We ran rev-vdW-DF2 on r²SCAN+rVV10 geometries on the reaction In-O + NH3 → In-NH2 + H-O of one molecule with one In-O bond in vitreous InGaZnO4 (at one 2.12 Å bond picked for a low transition state, with the attacked In bonded to 6 O, and the leaving O to 1 Zn and 2 In at angles of 116° and 138° to the bond) (remark: barely checked against measurements; a learned potential made the glass; other bonds change too; probably about 0.2 eV too low, to judge by coupled cluster on molecules; the search is unsure in glasses with a metal) and found that its transition-state energy (relative to the free gas and the empty glass) is 1.10 eV. When the reaction As-Se + HF → As-F + H-Se of one molecule with one As-Se bond in vitreous As2Se3 (at one 2.49 Å bond picked for a low transition state, with the attacked As bonded to 3 Se, and the leaving Se to 2 As at an angle of 90° to the bond) is calculated with r²SCAN+rVV10 (remark: barely checked against measurements; a learned potential made the glass; probably about 0.2 eV too low, to judge by coupled cluster on molecules), the transition-state energy (relative to the free gas and the empty glass) is 0.48 eV and the activation barrier (from the molecule's lowest state beside the bond) is 0.82 eV. When the reaction Ge-S + HBr → Ge-Br + H-S of one molecule with one Ge-S bond in vitreous GeS2 (lowest found in a search over such bonds) is calculated with rev-vdW-DF2 on r²SCAN+rVV10 geometries (remark: barely checked against measurements; a learned potential made the glass; probably about 0.2 eV too low, to judge by coupled cluster on molecules; the molecule may have easier ways to react), the transition-state energy (relative to the free gas and the empty glass) is -0.16 eV. When the reaction Si-C + H2S → Si-SH + H-C of one molecule with one Si-C bond in silicon oxycarbide (amorphous, 9 at% C, 0 at% H, model formula Si42C10O64) (at one 1.93 Å bond picked as typical, with the attacked Si bonded to 2 O and 2 C, and the leaving C to 4 Si at angles of 108°, 111° and 127° to the bond) is calculated with r²SCAN+rVV10 (remark: barely checked against measurements; the glass is a bond-switching model; probably about 0.2 eV too low, to judge by coupled cluster on molecules), the transition-state energy (relative to the free gas and the empty glass) is 2.95 eV and the activation barrier (from the molecule's lowest state beside the bond) is 3.39 eV.